Calculated properties

Calculations on a surface Rh atom (bonded to 9 Rh, and to Ti of the adsorbate; level with the adsorbate-free surface's top heavy atom; one of 2 alike) beside the adsorbed product of the step TiCl3* → TiCl2* + Cl* (earlier: TiCl4 dissociates at its bond to Cl) on bare Rh(111) surface (adsorbed at an areal density of 1.01/nm²) with r2SCAN ΔSCF on r2SCAN+rVV10 geometries (remark: its lab check passed, but had no case like this; the product may have lower forms) yield a Rh 3d5/2 BE (vs. E_F, one-point calibration to experiment) of 307.04 eV, a Rh 3d5/2 binding energy shift relative to the substrate peak of -0.18 eV, a Rh 3d5/2 CLS in the initial-state approximation, relative to the substrate peak of -0.48 eV and a final-state contribution to the Rh 3d5/2 core-level shift relative to the substrate peak of 0.30 eV.